DFT results

- TiWPt2Al4 [Pmm2]: rev-vdW-DF2 density of states within about 0.4 eV of the Fermi level 0.552 states/eV per atom